| compound | symmetry | system | theory | remark | result |
|---|---|---|---|---|---|
| Ba$_{2}$CoSe$_{6}$Sr | Fm-3m, No. 225 | - | HSE | - | density of states within about 0.2 eV of the Fermi level 0.655 states/eV per atom; spin polarisation near the Fermi level -37.21 %; largest spin moment on one atom 0.172 μB |
| Pb3Be3S2Se4 | Cm | - | rMS-RPBEl | - | calculated smallest direct gap 1.644 eV |
| Ag$_{2}$Cu$_{2}$Ni$_{3}$ | I4mm, No. 107 | - | EAM (force field) | - | lowest optical phonon at the zone centre (negative if imaginary) 57.28 cm⁻¹ |
| AlCuHg$_{2}$Se$_{4}$ | Cm, No. 8 | - | r²SCAN | - | volume 25.4 Å³/atom |
| Al$_{2}$Ga$_{3}$Ti$_{3}$ | Pmmm, No. 47 | - | HSE | - | energy of formation -0.48 eV/atom |
| Cr$_{2}$N$_{4}$TiV | Pmm2, No. 25 | P = 4.5 GPa | HSE | doubtful | calculated band gap 0.00 eV |
| Na2HgSiS3Se | Cm | - | DFT-LDA | doubtful: it includes the strain energy of another functional's geometry | energy of formation -0.81 eV/atom |
| Zn2CrO4 | C2/c | - | r²SCAN | - | hole mass (harmonic mean over directions) 2.191 m_e; largest spin moment on one atom 1.867 μB |
| Hg8SeTe7 | Pmm2 | - | r²SCAN | - | lattice constant a 4.623 Å; lattice constant b 9.253 Å; lattice constant c 13.03 Å; density 7.681 g/cm³; mean distance to the nearest neighbour 2.807 Å; shortest distance from Te to its first shell of neighbours 2.826 Å |
| Ca$_{5}$Cd | C2/m, No. 12 | - | HSEsol | doubtful: it relaxed to a cell whose proportions differ from the given one's by over 8% | calculated band gap 0.00 eV |
| Mo$_{2}$NbTe$_{6}$ | C2/m, No. 12 | - | rVV10 | - | volume 27.3 Å³/atom |
| FeSiZr | P4/nmm, No. 129 | - | r²SCAN | - | volume 15.3 Å³/atom |